We ran RPBE on Mg at the Σ7 (321)[-111] symmetric tilt grain boundary in bcc Mo (one solute atom per 0.93 nm²) (remark: only its sign in r2SCAN was checked against measurements) and found that its change in ideal work of separation per segregant atom, Rice-Wang thermodynamic model, segregant remaining at its as-fractured site (negative if embrittling) is -0.58 eV.
When a platinum substitutional in Si-I (charge -1, spin 1/2, about C1 symmetry, nucleus: Si with 4 Si at 2.35 to 2.38 Å, 3.76 Å from the atom with the most spin) is calculated with DD-PBE0 on HSE06 geometries (remark: not the lowest state that a search found; the ground state is unsure), the site spin magnetisation (Voronoi-cell integration) is 0.026 electrons.
We ran PBEsol on interstitial O in a stack of orthorhombic Hf0.5Zr0.5O2 between W(001) electrodes with 6.0 more O per nm² (defect density = 7.5×10¹³ cm⁻², located in the electrode's outer plane at interface 2) (remark: one site in one model) and found that its Bader charge on O is -1.20 e.
We ran RPBE on N diffusion in bulk hcp Ru (remark: the same calculation in r2SCAN missed its lab check) and found that its energy of N in the substitutional position above its ground-state configuration there is 1.47 eV and its ΔE(N_i) relative to the most stable N state there is 0.00 eV.
When a short-circuited thin-film capacitor of (001)-oriented P4mm BaTiO3 contacted by the RuO2 planes of two SrRuO3(001) electrodes (17 cation layers, BaO-terminated, -1% biaxial strain, cubic perovskite SrRuO3 strained to match the film, abrupt interfaces, single domain) is calculated with r2SCAN+rVV10 (remark: not checked against measurements; a band edge is near the Fermi level in r2SCAN+rVV10, so carriers may spill into the film), the OOP polarization at E = 0 for the atomic configuration at the center of the film is 28.0 μC cm⁻².
When gaseous InMe(NEtMe) (name: (ethylmethylamido)(methyl)indium) is calculated with binary-encounter-Bethe (BEB) theory on Hartree-Fock orbitals with an ωB97M-V threshold (remark: not checked against measurements), the total EI cross section (8 eV) is 0.165 Å², the total EI cross section (10 eV) is 0.744 Å², the total EI cross section (12 eV) is 1.55 Å², the total EI cross section (15 eV) is 3.12 Å², the total EI cross section (20 eV) is 6.88 Å² and the total EI cross section (30 eV) is 12.2 Å².
We ran r2SCAN on Mn substituting for Al at the (111) coherent twin boundary in Al (Fm-3m, #225) and found that its magnetic moment of Mn at the site nearest the fault plane is 3.25 Bohr magnetons and its magnetic moment of Mn far from the fault is 3.24 Bohr magnetons.
We ran LC-ωPBE-D3(BJ)/SMD//B3LYP-D4 with no outer waters on the aqueous conversion of [V(H2O)6]³⁺ (octahedral, triplet) to [V(H2O)7]³⁺ (capped octahedral, triplet) (balanced with H2O(l)) (remark: not checked against measurements) and found that its standard ΔG at 25 °C is 40.8 kJ mol⁻¹.
We ran r2SCAN+rVV10 on an Fe adatom on suspended graphene with a double vacancy in which 4 of the edge carbons are substituted by O (remark: this method missed its lab check; a lower state that displaces an atom of the sheet isn't counted) and found that its binding energy at the most stable site, relative to the free atom (positive = bound) is 1.87 eV, its relative energy of the deepest site (zero: Fe atom in its bulk) is 3.02 eV and its ΔE_min (ref. adatom on pristine sheet) is -1.21 eV.
We ran ωB97M-V//ωB97X-D3(BJ) on the gas-phase dissociation NbOF2⁺ → NbOF + F⁺ (remark: not checked against measurements) and found that its dissociation energy at 0 K is 14.96 eV.
We ran r2SCAN ΔSCF on r2SCAN+rVV10 geometries on a surface Al atom (bonded to 4 O, and to Cl of the adsorbate; 1.5 Å below the adsorbate-free surface's top heavy atom) beside reacted SiHCl3 (split into Cl2H2OSi (with OH from the slab, with no bond to the surface) and Cl (on Al)) on amorphous Al2O3 surface at a coverage of 7.2 OH per nm² (θ = 0.90 nm⁻²) (remark: its lab check passed, but had no case like this; one small patch, and a learned potential made the glass; the surface is metastable, as it has a lower form; its calibration, in a metal, may not carry over; other products may be lower) and found that its Al 2p3/2 core-level binding energy (CLBE, from the surface's pre-adsorption vacuum level, aligned to one measured peak) is 79.30 eV.
When cleavage on the (111) plane of Co (Fm-3m) (cut between atomic planes 2.00 Å apart) is calculated with PBEsol, the energy per unit area to pull the two half-crystals rigidly apart by 0.15 Å is 0.166 J m⁻², the energy per unit area to pull the two half-crystals rigidly apart by 0.3 Å is 0.555 J m⁻², the energy per unit area to pull the two half-crystals rigidly apart by 0.45 Å is 1.053 J m⁻², the energy per unit area to pull the two half-crystals rigidly apart by 0.55 Å is 1.411 J m⁻², the energy per unit area to pull the two half-crystals rigidly apart by 0.6 Å is 1.589 J m⁻² and the energy per unit area to pull the two half-crystals rigidly apart by 0.8 Å is 2.279 J m⁻².
When MoBr2 (Cmce) is calculated with RPBE//rev-vdW-DF2 (remark: not checked against measurements), the harmonic formation free energy at 200 °C relative to solid Mo and gaseous Br2 at 1 bar is -0.390 eV per atom, the harmonic formation free energy at 300 °C relative to solid Mo and gaseous Br2 at 1 bar is -0.335 eV per atom and the harmonic formation free energy at 400 °C relative to solid Mo and gaseous Br2 at 1 bar is -0.281 eV per atom.
We ran r2SCAN on a complex of hydrogen in an interstitial position and a beryllium substitutional in cubic diamond (C) (charge -1, Cs symmetry, local vibrational mode: the 2nd highest of 3) and found that its fraction of the mode's kinetic energy localized on the defect's H atom is 0.81, its mode KE fraction on one C (1.12 Å from defect H) is 0.13, its fraction of the mode's kinetic energy localized on the defect's Be atom is 0.05 and its vibration angle of the defect's H atom from a ⟨111⟩ direction is 1 deg.
We ran PBEsol on rescaled r2SCAN geometries on a freestanding 1.29 nm thick membrane with (100) surface orientation, made of NiAl (Pm-3m, #221) (thickness 9 atomic layers, two Al-terminated surfaces, plus an ordered top-side F adlayer, areal density 6.1 at./nm², T = 300 K, I ∥ [010]) (remark: not checked against measurements) and found that its ballistic-limit G/W (chemical potential shift Δμ = -0.2 eV) is 15.6 G₀/nm, its ballistic-limit G/W (chemical potential shift Δμ = -0.1 eV) is 15.3 G₀/nm, its ballistic-limit G/W (chemical potential shift Δμ = +0.1 eV) is 15.5 G₀/nm and its ballistic-limit G/W (chemical potential shift Δμ = +0.2 eV) is 14.1 G₀/nm.
When a regular C-C bond with added F near the interface of SiO2 on the polar faces of 4H-SiC (model 4) (at a depth of 1.1 Å in 4H-SiC, measured from interface 1 between its Si face (0001) and SiO2) is calculated with r2SCAN (remark: one site in one model; the defect moves or rebonds away from this site; the passivant doesn't stay bonded at the defect; not checked against measurements), the F binding energy at fixed charge state q = +1 (free-atom reference, positive = bound) is 4.55 eV.